Simulation summary

According to GGA-PBEsol, Nb4Cu2O11 [No. 12] has a mean distance between the Cu site and its first-shell neighbors of 1.943 Å. According to GGA-PBE, CuSbS2 [No. 15] has a mean distance between the Cu site and its first-shell neighbors of 2.295 Å.